Sc6Rh2Au (Immm) by DFT (r2SCAN) => electrons per atom (filled shells, Sc 3d) 1.8, band centre from the Fermi level (filled shells, Sc 3d) -1.64 eV, electrons per atom (filled shells, Rh 4d) 8.5, band centre from the Fermi level (filled shells, Rh 4d) -3.01 eV, electrons per atom (filled shells, Au 5d) 9.5, band centre from the Fermi level (filled shells, Au 5d) -5.10 eV